Simulation summary

| Crystal | System | Theory | Remark | Intrinsic-atomic-orbital (IAO) charge of Si (ground state) [e] |
|---|---|---|---|---|
| (110)Si/SiO2 structure | Si atom (bonded to 4 O at 1.57 to 1.81 Å; 0.0 Å from the defect's centre; 4.0 Å into the amorphous SiO2 from the interface) at a Si dangling bond (backed by three O) (charge +1; 4.0 Å into the amorphous SiO2 from the interface) in a stack | HSE06 | one small model of the interface; atoms move off their sites | 1.84 |